compound & symmetry & case & functional & remark & result \\
\hline
BaAg$_{2}$O$_{2}$ & I4$_{1}$/amd & silver-on-barium antisite defect & r²SCAN with HSE06 band edges & further charges may be stable & transition level above valence band (-1/-3) 2.89 eV; transition level below conduction band (-1/-3) 0.17 eV \\
KCu$_{4}$AsS$_{4}$ & P2$_{1}$ & nitrogen on the sulfur site, Wyckoff site 2a, x = 0.04, y = 0.44, z = 0.6 & r²SCAN with HSE06 band edges & - & transition level above valence band (0/-1) 0.15 eV; transition level below conduction band (0/-1) 2.10 eV \\
Sr$_{2}$CaBN$_{3}$ & P4/mmm & nitrogen vacancy, Wyckoff site 1a, x = 0, y = 0, z = 0 & r²SCAN with HSE06 band edges & further charges may be stable & transition level above valence band (+3/+2) 0.36 eV; transition level below conduction band (+3/+2) 1.34 eV; transition level above valence band (+2/+1) 1.32 eV; transition level below conduction band (+2/+1) 0.38 eV; transition level above valence band (+1/0) 1.70 eV; transition level below conduction band (+1/0) 0.00 eV \\
CuAlSeS & I2$_{1}$2$_{1}$2$_{1}$ & hydrogen interstitial & r²SCAN with HSE06 band edges & - & transition level above valence band (+1/0) 1.07 eV; transition level below conduction band (+1/0) 1.56 eV; transition level above valence band (0/-1) 1.13 eV; transition level below conduction band (0/-1) 1.50 eV \\
chalcopyrite CdSnP$_{2}$ & I-42d & tin vacancy & DFT-HSE06 & - & transition level above valence band (+2/+1) 0.25 eV; transition level below conduction band (+2/+1) 0.95 eV; transition level above valence band (+1/0) 0.29 eV; transition level below conduction band (+1/0) 0.91 eV \\
ordered Hf$_{0.5}$Zr$_{0.5}$O$_{2}$ & Pc & gallium–yttrium defect pair (Ga$_{\mathrm{Hf}}$–Y$_{\mathrm{Zr}}$), compositionally ordered alloy & PBE0 & - & transition level above valence band (0/-2) 1.76 eV \\
LiMg$_{4}$Os$_{2}$H$_{13}$ & P6$_{3}$/mmc & lithium-on-magnesium antisite defect, 4f site at (1/3, 2/3, 0.55) & DD-RSH-CAM & - & transition level above valence band (+1/-1) 2.11 eV; transition level below conduction band (+1/-1) 3.69 eV \\
In4As3P & Pmm2 & Mg on In's site, site 1b at 0 0.5 0.02 & DFT-HSE06 & - & transition level above valence band (0/-1) 0.02 eV; transition level below conduction band (0/-1) 0.62 eV \\
CaLaAgTe3 & P21/m & Zr on La's site & DFT-HSE06 & - & transition level above valence band (+1/0) 1.03 eV; transition level below conduction band (+1/0) 0.23 eV \\
wurtzite AlN & P6$_{3}$mc & oxygen–zinc defect pair (O$_{\mathrm{N}}$–Zn$_{\mathrm{Al}}$) & DFT-r2SCAN & - & transition level above valence band (+1/0) -0.08 eV \\
Mg$_{6}$SnO$_{8}$ & Fm-3m & hydrogen interstitial & DD-RSH-CAM & further charges may be stable; The perfect crystal gains by a distortion that a defect or a carrier set off in another calculation, so it is probably unstable at 0 K, and these numbers are for the undistorted form & transition level above valence band (+1/-1) 6.47 eV; transition level below conduction band (+1/-1) 1.03 eV \\
Ag2HgGeTe2S2 & C2 & interstitial H & DFT-HSE06 & - & transition level above valence band (+1/0) 0.86 eV; transition level below conduction band (+1/0) 0.00 eV \\